First-principles data

Cd2SSe (space group P3m1); r2SCAN+D4; calculated smallest direct gap: 1.226 eV